Calculated properties

a dielectric-dependent hybrid+SOC predicts that Sr0.5Ca0.5ZrO3/SrSnO3 on Sr0.5Ca0.5ZrO3(001) (remark: this method failed a lab check: barrier for electrons) has a CBO (SrSnO3 − Sr0.5Ca0.5ZrO3) of -1.883 eV.

r2SCAN+rVV10 predicts that I41/amd YSi2(103) on Pnma MoO3(100) (remark: this method failed a lab check: work of separation) has an interfacial work of separation of 1.33 J/m².

r2SCAN+rVV10 with HSE06 band edges gives Fm-3m CeO2(110) on F-43m GaP(110) a VBO (CeO2 − GaP) of -2.58 eV and a CBO (CeO2 − GaP) of -1.32 eV.

r2SCAN with HSE06 band edges gives TiAl/CdS(0001) (remark: this method failed a lab check: a barrier's change between two contacts on one III–V crystal; this method failed a lab check: a barrier's change between two nitrides or other such compounds on Si or Ge) an electron barrier height of -0.34 eV and a hole barrier height of 2.50 eV.

r2SCAN+rVV10 gives P4/mbm YB4(100) on Fm-3m Ir(111) an interfacial work of separation of 3.50 J/m², a shortest interfacial contact distance of 2.20 Å and a Φ(YB4) − Φ(Ir) of -1.87 eV.

r2SCAN+rVV10 with HSE06 band edges predicts that CuZn(110) deposited on ZnGa2O4(001) has an electron barrier height of 1.12 eV.

r2SCAN with HSE06 band edges gives BaGe/Ge(111) an electron barrier height of 0.68 eV and a hole barrier height of -0.03 eV.

r2SCAN+rVV10 predicts that a Cmmm Nb5B6(010)/P-31m Li2ZrF6(10-11) stack has a shortest interfacial contact distance of 2.03 Å and an interface dipole barrier of -0.07 eV.

r2SCAN+rVV10 gives Pd(111) deposited on LiGaO2(100) an interlayer distance at the interface of 2.06 Å.

r2SCAN meta-GGA predicts that AlNi deposited on a-HfO2 (remark: a learned potential made the glass) has a vacuum WF of the gate electrode with the dielectric removed of 4.250 eV and an ideal work of separation with unrelaxed surfaces of 2.146 J/m².

r2SCAN+rVV10 gives Pmc21 ScAlN2(100) [wurtzite (11-20)] on P-3m1 CaMg2Bi2(10-11) an interfacial work of separation of 1.05 J/m², a shortest interfacial contact distance of 2.05 Å and an interface dipole barrier of -0.92 eV.

r2SCAN+rVV10 predicts that monolayer InSe on an Al(111) electrode has a work of separation without relaxation of 0.343 J/m², an equilibrium interlayer distance deq of 3.239 Å, a contact work function of 4.156 eV and a ΔE_vac on adding the sheet of 0.145 eV.

r2SCAN+rVV10 predicts that a F-43m InAs(110)/I-42d CuAlTe2(110) junction has a VBO (InAs − CuAlTe2) of -0.28 eV.

r2SCAN meta-GGA predicts that PtSn/CdSe(000-1) has a γ_int of 0.53 J/m².

r2SCAN+rVV10 predicts that Cu(111) on Ta3N5(011) (pseudobrookite structure) (remark: this method failed its lab check) has an interfacial work of separation of 1.39 J/m², an effective work of adhesion min(W_sep, 2γ_metal) of 1.39 J/m² and a contact angle of 105 deg.

r2SCAN+rVV10 with HSE06 band edges predicts that a Pnma Zr3N4(100)/Pmn2_1 Ag3AsS4(110) junction has a VBO (Zr3N4 − Ag3AsS4) of -0.35 eV and a CBO (Zr3N4 − Ag3AsS4) of 0.02 eV.

r2SCAN+rVV10 gives a R-3m Bi3Se4(0001)/Cmcm TaB(001) stack an interfacial work of separation of 2.01 J/m², a shortest interfacial contact distance of 2.27 Å and a Φ(Bi3Se4) − Φ(TaB) of 0.97 eV.

r2SCAN+rVV10 gives a Pm-3m LaPb3(100)/Cmc2_1 Cs2S3(010) stack a shortest interfacial contact distance of 2.85 Å and an interface dipole barrier of 1.92 eV.

a dielectric-dependent hybrid+SOC gives the β-AlGaO3/β-(AlxGa1−x)2O3 (x = 0.625) heterojunction on a (−201) β-Al1.25Ga0.75O3 substrate a CBO (β-Al1.25Ga0.75O3 − β-AlGaO3) of 0.219 eV, a calculated band gap of β-AlGaO3 of 6.386 eV and a calculated band gap of β-Al1.25Ga0.75O3 of 6.704 eV.

r2SCAN+rVV10 predicts that Im-3m Fe(100) on Ibam SiS2(010) (remark: this method failed a lab check: work of separation) has an interfacial work of separation of 1.20 J/m².

r2SCAN+rVV10 gives a P4_2/mnm Bi2MgO6(100)/P4_2/mnm SnO2(100) stack an interfacial work of separation of 2.95 J/m², a shortest interfacial contact distance of 2.03 Å and an interface dipole barrier of -0.36 eV.

r2SCAN+rVV10 gives P4/mmm FePt(101) on P-3m1 SrMg2As2(10-11) (remark: this method failed a lab check: work of separation) an interfacial work of separation of 1.27 J/m².

r2SCAN+rVV10 predicts that Os(0001) deposited on Na2O(111) has an interlayer distance at the interface of 2.94 Å.

HSE06 hybrid DFT predicts that interfacial indium impurity on silicon lattice sites, NiSi(010) on Si(001) (1.69×10¹⁴ per cm²) (remark: an idealized interface; the same calculation in r2SCAN failed its lab check) has an interface segregation energy E_seg with respect to bulk Si of -1.24 eV, a dopant energy at the interface relative to that in bulk NiSi of -0.52 eV, a site energy inside NiSi with respect to that inside Si of -0.72 eV and a ΔSBH for electrons (doped − undoped) of 0.09 eV.

r2SCAN+rVV10 gives a F-43m InP(110)/F-43m ZnTe(110) junction a VBO (InP − ZnTe) of -0.44 eV.

r2SCAN+rVV10 with HSE06 band edges predicts that Ag(111) deposited on baddeleyite-structured HfO2(−111) has an electron barrier height of 1.86 eV.

r2SCAN with hybrid band edges gives the a-Sc0.7Tm0.3O1.5/4H-SiC insulator-semiconductor interface (remark: a learned potential made the glass; this method failed a lab check: barrier for electrons; 4f levels left out) an electron injection barrier of 0.381 eV.

a dielectric-dependent hybrid+SOC predicts that the LaAlO3/YAlxGa1−xO3 (x = 0.5) heterojunction on a (001) LaAlO3 substrate has a VBO (LaAlO3 − YAl0.5Ga0.5O3) of 0.263 eV, a calculated band gap of LaAlO3 of 5.680 eV and a calculated band gap of YAl0.5Ga0.5O3 of 7.500 eV.

r2SCAN+rVV10 with HSE06 band edges predicts that a F-43m CdTe(110)/I-42d CuInS2(110) junction has a VBO (CdTe − CuInS2) of -0.09 eV and a CBO (CdTe − CuInS2) of 0.01 eV.

r2SCAN+rVV10 gives a P4/mmm FePt(101)/C2/c ZnSiO3(100) stack a shortest interfacial contact distance of 2.01 Å and an interface dipole barrier of 1.04 eV.

r2SCAN with HSE06 band edges predicts that Be3Hf deposited on a-Al2O3 (remark: a learned potential made the glass; doubtful) has a hole barrier height of 4.626 eV.

dielectric-dependent PBE0 gives the a-Al0.7Ca0.3O1.35/3C-SiC insulator-semiconductor interface (remark: a learned potential made the glass; this method failed its lab check) a calculated band gap of the dielectric of 6.872 eV.